Calculated properties

We ran SevenNet-l3i5 (machine-learned potential) on Zr6InSi (Pm-3) and found that its energy of formation is -0.32 eV/atom.
We ran PBEsol on V2AlC MAX phase (ε_[11-20] = -2%, uniaxial) (remark: without LO-TO splitting) and found that its top optical phonon is 742 cm-1.